| crystal | symmetry | system | functional | remark | result |
|---|---|---|---|---|---|
| PH$_3$/CoSi$_2$(111), clean surface, Si-Co-Si trilayer termination | - | 0.91 intact molecules per nm² | r2SCAN+rVV10 | - | surface distortion energy 0.25 eV; distortion energy of the adsorbate, E$_{dist}$,ads 0.06 eV; interaction energy of adsorbate and substrate frozen in their adsorbed geometries -2.06 eV; non-local van der Waals contribution to the adsorption energy -0.22 eV; ΔZPVE upon adsorption 0.12 eV; ω$_{max}$ of the adsorbate (harmonic) 2381 cm-1 |
| free pair of neutral cobalt and ruthenium atoms | - | lowest-energy state found, with respect to the isolated atoms | scalar-relativistic LDA | not checked against measurements | interatomic potential at 1.3 Å 16.42 eV; interatomic potential at 1.4 Å 7.254 eV; interatomic potential at 1.5 Å 1.931 eV; interatomic potential at 1.6 Å -1.197 eV; interatomic potential at 1.8 Å -4.307 eV; interatomic potential at 2 Å -5.054 eV |
| dissociation of SiHCl$_2$I into SiHCl$_2$ and I in the gas phase | - | - | ωB97M-V//ωB97X-D3(BJ) | not checked against measurements | bond strength (BDE, 0 K) 3.12 eV |
| reactant complex for MoOCl$_4$ + cyclo[OSiH$_2$OSiH$_2$OSiH$_2$OSiH$_2$] → MoO(OSiH$_2$OSiH$_2$OSiH$_2$OSiH$_2$Cl)Cl$_3$ in the gas phase | - | singlet; second reactant: a molecular model of a siloxane ring of four Si; surface modeled: silica | PBE0-D3(BJ)//ωB97X-D3(BJ) | not checked against measurements | ΔH(298 K) relative to separated reactants -36.6 kJ/mol |
| m-HfO$_2$ | - | $\mathrm{P_{O}}$ center, 3-fold Hf-coordinated O site, mean distance 2.08 Å, total magnetic moment 0 μB for q = +5 and 1 μB for q = +4, metastable configuration for q = +4 | HISS | it has rearranged away from the named sites; one charge is never the lowest (negative U); an unsure charge correction; this method missed its lab check | transition level ε(5+/4+) measured from the VBM 3.77 eV; transition level ε(5+/4+) measured down from the CBM 2.80 eV |
| free pair of neutral gallium and tungsten atoms | - | classical trajectories on the repulsive branch of the lowest potential curve found, at the stated c.m. energy | scalar-relativistic r2SCAN | not checked against measurements | momentum transfer cross-section σ$_{mt}$ at a collision energy of 100 eV 4.49 Å²; momentum transfer cross-section σ$_{mt}$ at a collision energy of 300 eV 2.87 Å²; momentum transfer cross-section σ$_{mt}$ at a collision energy of 1000 eV 1.64 Å²; momentum transfer cross-section σ$_{mt}$ at a collision energy of 3000 eV 0.924 Å² |
| trigonal Pd$_2$In$_3$ intermetallic | P$\bar{3}$m1, trigonal | r2SCAN lattice parameters and atomic positions | PBEsol + Boltzmann transport with a constant mean free path | not checked against measurements | transverse Lorentz-force magnetoresistance Δρ/ρ (mean over three axes, B × MFP = 100 T nm) 1.1 %; transverse Lorentz-force magnetoresistance Δρ/ρ (mean over three axes, B × MFP = 1000 T nm) 35 %; orbital magnetoresistance with field parallel to current (average of three axes, B times mean free path = 100 T nm) 0.52 %; orbital magnetoresistance with field parallel to current (average of three axes, B times mean free path = 1000 T nm) 12 % |
| elementary step N$_2$H$_4$* → 2NH$_2$* on the Mo(110) surface | - | - | harmonic transition-state theory on r2SCAN+rVV10//rev-vdW-DF2 | the same calculation in rev-vdW-DF2 missed its lab check on barriers | base-10 logarithm of the forward reaction rate constant in s⁻¹ at 200 °C 10.0; base-10 logarithm of the forward reaction rate constant in s⁻¹ at 300 °C 10.7; base-10 logarithm of the forward reaction rate constant in s⁻¹ at 400 °C 11.1; log10 of the backward rate constant in site⁻¹ s⁻¹ at 300 °C and unit coverages -14.6; log10 of the reactive sticking probability at 300 °C 0.0 |
| a-InGaZnO (In:Ga:Zn = 5:1:3) | - | Zn atom (bonded to 4 O; 3.87 Å from the defect) at an O vacancy holding two H (charge 0; as two H on metals; the missing O was bonded to 2 In and 1 Zn; nearest metals In at 2.1 Å, In at 2.1 Å, Zn at 2.2 Å, In at 3.2 Å and Zn at 3.2 Å) | r2SCAN | not checked against measurements; a learned potential made the glass; with the core hole its sign may differ | Zn 1s binding energy shift in the initial-state approximation, relative to the Zn mean in the pristine film 0.25 eV; initial-state ΔBE(Zn 1s) vs. the same atom without the defect 0.01 eV |
| monoclinic HfZrO$_4$ (hafnium zirconium oxide) | P2$_1$, monoclinic | $\mathrm{H_{i}}$ center, alloy with ordered site occupancies | HSE06 | a lower state may be missing; the carriers may be the host's own; the host's gap may be too narrow | transition level ε(+/−) measured from the VBM 4.03 eV; transition level ε(+/−) measured down from the CBM 1.72 eV |
| rhodium cluster (n = 6) on a bare ZrN(100) substrate | - | adsorption only, no surface reaction | RPBE | the same calculation in r2SCAN+rVV10 missed its lab check; the program warned about an electronic state | energy of the heaped or upright form less the flat-lying form -0.66 eV |
| the reaction HCO* → CH* + O* on Rh(111) precovered with 7.9 O per nm² | - | 1.01 nm² cell | r2SCAN+rVV10//rev-vdW-DF2 | the same calculation in rev-vdW-DF2 missed its lab check on clean surfaces' barriers; the layer rearranges into a higher form than its reference, and a lower one may exist; the search may have missed a lower arrangement of the layer; the slab's lower magnetic state isn't used | activation energy (E$_a$) relative to the adsorbed reactant state 1.93 eV; activation barrier for the back reaction starting from separately adsorbed products 1.49 eV; transition-state energy relative to that on the clean surface, both referenced to the gas phase 1.57 eV |
| O-doped wurtzite AlN with O on 12.5% of anion sites and charge-compensating vacancies on 4.17% of cation sites | - | no external stress, supercell composition Al$_{46}$N$_{42}$O$_6$ | r2SCAN+rVV10 | - | mean Z* of Al normal to the c axis 2.53 e; mean Z*$_∥$(Al), parallel to c 2.68 e; mean Z* of N normal to the c axis -2.48 e; mean Z*$_∥$(N), parallel to c -2.60 e; mean Z* of O normal to the c axis -2.01 e; mean Z*$_∥$(O), parallel to c -2.29 e |
| elementary step IrCl3* + H* → IrCl2* + HCl* on Ir(111) | - | - | rev-vdW-DF2 | this method puts whole depositions too far uphill; a bond is so stretched that an adsorbate may be little more than its pieces | reaction energy relative to isolated adsorbed species, without coadsorbate interactions 0.88 eV |
| MoP | P-6m2 | Ru migration by the vacancy mechanism, on Mo's site, paired with a vacancy of Mo | r2SCAN | this method missed its lab check; a structure wasn't relaxed in its final electronic state; a saddle isn't fully relaxed | diffusion activation energy at constant vacancy concentration 3.71 eV |
| solid Al3(NMe2)3H6 | - | crystalline molecular solid, P21/c symmetry, primitive-cell Z = 4 | r2SCAN+rVV10//rev-vdW-DF2 | the same calculation in rev-vdW-DF2 missed its lab check on differences between like compounds; melting and decomposition are ignored | log10 VP (Pa, 25 °C) -2.3; log10 VP (Pa, 100 °C) 1.1; log10 VP (Pa, 150 °C) 2.7; log10 VP (Pa, 200 °C) 4.0; equilibrium sublimation temperature at p = 1 Torr 403 K |